When SrAg9Sn2 in #166 is calculated with DFT-r2SCAN, the EFG tensor eigenvalue Vzz for Sr is 2.01 ×10²¹ V/m², the EFG asymmetry (Sr) is 0.00, the Sr NQCC (absolute value) is 14.8 MHz, the highest nuclear quadrupole resonance frequency of strontium is 2.47 MHz, the EFG tensor eigenvalue Vzz for Sn is -6.55 ×10²¹ V/m² and the EFG asymmetry (Sn) is 0.00. When Ba3Bi2O in #63 is calculated with r2SCAN+rVV10, the average net Bader charge per Ba atom is 1.31 e, the average net Bader charge per Bi atom is -1.25 e and the average net Bader charge per O atom is -1.44 e. We ran DFT-r2SCAN on C12H24N10O8Zn in P-1 and found that its Eg (r2SCAN, no SOC) is 3.45 eV. We ran DFT-HSE06 on Pd6GaSb in P4/mmm and found that its computed bandgap is 0.00 eV.